- B20 AlPt(0 0 1) slab, 9.7 Å film: r²SCAN work function φ 4.52 eV
- NiFe, (001) slab, about 9 Å thick ({10-10} on the underlying hexagonal axes), with Ru for the outermost Fe: GGA-PBEsol work function φ 5.03 eV
- K2NiF4-type Sr2CrO4(0 0 1) slab, 18.8 Å film: r²SCAN work function φ 2.97 eV
- Ni3Bi4 in C2/m, (001) surface, 16.6 Å film: DFT-LDA work function φ 4.24 eV
- Mo2S3Se, phosphorus-on-sulfur substitution (P_{S}) (site 2 of 3) in a sheet, 16.7% P: DFT-LDA (remark: doubtful) work function φ 5.90 eV
- Lu2AlGaB8 in Amm2, (010) surface, 9.2 Å film: GGA-PBEsol work function φ 4.24 eV
- C54 titanium disilicide(1 0 0) slab, 4.8 Å film: GGA-PBEsol work function φ 3.96 eV [lab value: TiSi2 (Fddd): work function = 4 eV]
- fcc copper(1 1 0) slab, 8.9 Å film: r²SCAN work function φ 4.36 eV [lab value: work function = 4.5 eV (single crystal, (110) face, angle-resolved photoemission)]
- IrCoGe2(1 0 0) slab in P21, 9.5 Å film: GGA-PBEsol work function φ 4.73 eV
- BaMg2Tl in Fm-3m, (110) surface, 8.1 Å film: PBE+D3(BJ) work function φ 3.10 eV
- Pt3Hg in Pm-3m, (111) surface, 9.3 Å film: GGA-PBEsol work function φ 5.28 eV
- auricupride (AuCu3), (1 1 1) surface plane, 10.7 Å film: r²SCAN work function φ 4.90 eV